Simulation summary

crystal, case, functional, remark, Cu–O bond distance in the adsorbate [Å], longest carbon-fluorine bond length in the adsorbate [Å]
Cu(hfac)(cod) adsorbed on Al-terminated θ-CuAl2(001) precovered with 1.6 hfac per nm², "1.83 nm² cell, cod: 1,5-cyclooctadiene, hfac: hexafluoroacetylacetonate", rev-vdW-DF2, "the surface itself rearranges; the layer rearranges into a higher form than its reference, and a lower one may exist; an adsorbed state may be short-lived; it may split as it lands", 2.20, 1.38